PBEsol+D3 gives tetragonal SiO₂ in I4₁/amd an energy relative to the P41212 structure of -19.06 meV/atom.